Calculated properties

DFT-r2SCAN gives C_{i} in VSi2 (P6222, #180) (remark: not checked against measurements) a ΔEf relative to the most stable C site (Si-rich limit set by E_f = 0 for a native defect) of 0.92 eV.
DFT-r2SCAN gives interstitial C next to a vacancy of Al in Al3V (I4/mmm) (vacancy on the 4d Al site, D022 structure) (remark: not checked against measurements) a ΔEf relative to the most stable C site (Al-rich limit set by E_f = 0 for a native defect) of 1.86 eV, a ΔEf relative to the most stable C site (V-rich limit set by E_f = 0 for a native defect) of 1.06 eV and a defect formation energy relative to the lowest-energy C site, with chemical potentials halfway between their extremes of 1.46 eV.
DFT-r2SCAN gives the rearranged defect originating from C_Ca in CaAl4 (I4/mmm, #139) (remark: not checked against measurements; a host atom left its site as it relaxed; may depend on the cell's size) a ΔEf relative to the most stable C site (Al-rich limit set by E_f = 0 for a native defect) of 0.44 eV, a ΔEf relative to the most stable C site (Ca-rich limit set by E_f = 0 for a native defect) of 3.57 eV and a defect formation energy relative to the lowest-energy C site, with chemical potentials halfway between their extremes of 1.88 eV.
DFT-PBEsol predicts that the rearranged defect originating from C_Al in MoAl5 (R-3c, #167) (starting from the Al 12c Wyckoff position) (remark: not checked against measurements; a host atom left its site as it relaxed) has a ΔEf relative to the most stable C site (Al-rich limit set by E_f = 0 for a native defect) of 1.33 eV, a ΔEf relative to the most stable C site (Mo-rich limit set by E_f = 0 for a native defect) of 0.62 eV and a defect formation energy relative to the lowest-energy C site, with chemical potentials halfway between their extremes of 0.88 eV.